crystal  symmetry  system  functional  remark  formation energy from the elements [eV atom⁻¹]
AlCo6Mn5  Cmmm  -  GGA-PBEsol  -  -0.1
Al2TeSe2  P1  -  r²SCAN  -  -0.8
InB5AsSb5  P3m1  -  WC  doubtful: it includes the strain energy of another functional's geometry  0.3
In7N2P2Sb3  R3m  -  PET-OMat-S (machine-learned potential)  -  0.1
Ba5Sb2OS  P4/mmm  -  GGA-PBEsol  -  -1.6
Mn2CaO8  P-3m1  -  GGA-PBEsol  doubtful: it includes the strain energy of another functional's geometry  -1.6
KGaSiS4  I-4  -  vdW-DF-cx  doubtful: it includes the strain energy of another functional's geometry  -1.0
TiGe2  I4/mmm  -  RPA@r²SCAN  -  -0.2
Mo4S2Te3Se3  Pm  -  LDA  doubtful: it includes the strain energy of another functional's geometry  -0.6
Co3Ti3Ge2Si  P-62m  -  PET-OMat-S (machine-learned potential)  -  -0.7
Mo5Nb4Ti  P4/mmm  -  GGA-PBEsol  -  -0.1
Sr3Pd3Ga2Sn  Ima2  -  HSE06  doubtful: it includes the strain energy of another functional's geometry  -0.7
Mn8C  Fm-3m  -  r²SCAN  doubtful  0.0
Ag2SiTe3  Cc  -  r²SCAN  -  -0.1
InWCa2O6  Fm-3m  -  r²SCAN  -  -2.4
BiSe2  R-3m  -  vdW-DF-cx  doubtful: it includes the strain energy of another functional's geometry  -0.1
Ga4InCuSe8  P-42m  -  HSE06  doubtful: it includes the strain energy of another functional's geometry  -0.7
BiSnTe3  P21/m  -  GGA-PBEsol  -  -0.2
ordered HfTaTe0.25Se0.75  I4mm  -  rVV10  -  -0.6
Pd2AuIn  P4/mmm  -  HSE06  doubtful: it includes the strain energy of another functional's geometry  -0.6
Y3N2  R-3m  -  r²SCAN  -  -1.5
WMgN2  P63/mmc  -  r²SCAN  -  -1.1
ordered Cu2GeSe1.5S1.5  Pmm2  Pmm2 site ordering, fraction of unlike pairs = 56%  GGA-PBEsol  -  -0.3
MgIn2SnN4  Pmm2  -  r²SCAN  -  -0.2